First-principles data

With DFT-r2SCAN, we obtain for Cd migration by the interstitial mechanism in Nb4N3 in I4/mmm a Bader charge of Cd in the lowest-energy configuration of -0.63 e, a Cd magnetic moment in the lowest-energy configuration of 0 μ_B, a ground-state relaxation volume of 18.2 Å3, a d_min(Cd-Nb) in the lowest-energy configuration of 2.47 angstrom and a d_min(Cd-N) in the lowest-energy configuration of 3.09 angstrom. With DFT-r2SCAN, we obtain for Cd_Mo in hexagonal molybdenum monocarbide (MoC) in P-6m2, hexagonal a net Bader charge of cadmium of 0.68 e, a magnetic moment on the Cd atom of 0 μ_B, a V_rel of 4.6 Å3, a shortest Cd-C interatomic distance of 2.36 angstrom and a shortest Cd-Mo interatomic distance of 2.79 angstrom. Calculations on the (H_i–H_i) defect complex in zinc-blende cadmium(II) telluride (charge 0) with DFT-r2SCAN yield an avg. Bader charge (4 Cd sites, 2.9 Å from defect center) of 0.61 e, an avg. Bader charge (6 Te sites, 3.3 Å from defect center) of -0.59 e, an avg. Bader charge (7 Cd sites, 5.4 Å from defect center) of 0.60 e and a Bader effective charge of an individual Te atom at a distance of 5.7 Å from the defect center of -0.59 e.